WMoTe4 in Cm, sheet, 2 layers; r2SCAN+D3(BJ) (remark: doubtful); ionization energy: 4.9 eV
zinc-blende boron phosphide(110), film thickness 11.2 Å; HSE; ionization energy: 6.1 eV
tetragonal Si₅C(100) in I4̄m2, No. 119, 3.6 Å film with H-terminated surfaces; GGA-PBEsol; ionization energy: 4.3 eV
tetragonal In₃P₂Sb(100) in I4̄m2, No. 119, film thickness 6.5 Å; GGA-PBEsol; ionization energy: 4.7 eV
orthorhombic Ge₂N₂O(010) in Cmc2₁, No. 36, film thickness 11.6 Å; PBE+D3; ionization energy: 6.5 eV
tetragonal Pb₂SSe(100) in P4/nmm, No. 129, film thickness 8.5 Å; HSE06@PBE; ionization energy: 4.9 eV
Ga2NP in R3m, (11-20) surface, 5.3 Å film; GGA-PBE; ionization energy: 5.2 eV
SnO2 in P3221, (0001) surface, 6.4 Å film; PBE+D3; ionization energy: 8.0 eV; vs measured: SnO2 (P42/mnm): ionisation energy 7.9 eV (valence band maximum relative to vacuum)
rhombohedral cadmium chloride in R3̄m, No. 166, 2D form, 1L; HSE; ionization energy: 8.9 eV
scheelite-type zirconium germanate(001), film thickness 10.5 Å; GGA-PBEsol; ionization energy: 7.5 eV
CuPt-ordered Ga2PAs in R3m, (11-20) surface, 6.0 Å film; PBE+D3(BJ); ionization energy: 5.2 eV
ZrO2 in C2/m, (100) surface, 19.0 Å film; GGA-PBEsol; ionization energy: 7.1 eV
3C-SiC in F-43m, (110) surface, 9.2 Å film, hydrogen-capped; rVV10; ionization energy: 5.3 eV
antifluorite potassium hexachloroplatinate(111), film thickness 11.5 Å; HSE06@PBE; ionization energy: 7.8 eV
antifluorite sodium telluride(110), film thickness 7.8 Å; revPBE+D3(BJ); ionization energy: 4.5 eV
orthorhombic GeSiO₄(110) in C222₁, No. 20, film thickness 15.0 Å; HSE06@PBE; ionization energy: 9.7 eV